Simulation summary

orthorhombic CoNi3B2 [Fmm2] was studied in PBEsol, where its lattice parameter a equals 4.185 Å, its unit-cell parameter b equals 6.954 Å, its lattice parameter c equals 6.964 Å, its density ρ equals 8.411 g/cm^3, its mean NN distance equals 2.101 Å and its mean nearest-neighbour (NN) distance of cobalt for a coordination number of 15 equals 2.437 Å.